## Al4CO4(0 1 0) [No. 36]
r2SCAN+rVV10 results
γ_surf: 1.60 J/m²

## Fe3Ni2(1 0 3) [No. 123]
r2SCAN results
γ_surf: 2.52 J/m²

## double perovskite LiLa2TaO6(0 1 1)
r2SCAN results
γ_surf: 0.91 J/m²

## RuSi2(2 1 1) [No. 64]
r2SCAN results
γ_surf: 1.90 J/m²

## CaGeN(2 1 0) [No. 129]
r2SCAN results
γ_surf: 0.72 J/m²

## Fe3Ni13(1 1 0) [No. 229]
r2SCAN results
γ_surf: 2.57 J/m²

## SrCaPrSbO6(-1 1 2) [No. 2]
r2SCAN results
γ_surf: 1.10 J/m²

## MgIn2O4 [Imma], (110) surface
r2SCAN+rVV10 results
remark: may be polar
γ_surf: 1.99 J/m²